DFT results

Ga2AlNP2 [I-4m2, No. 119], +3% uniaxial strain parallel to [001] | DFT-PBEsol | cell volume per atom: 17.1 Å^3/atom
BaCaMg2 [P4/mmm, No. 123] | MS0 | cell volume per atom: 36.2 Å^3/atom